La3Ti2AlO9 in P-3m1, #164; AM05; total magnetic moment per atom: 0.00 Bohr magnetons per atom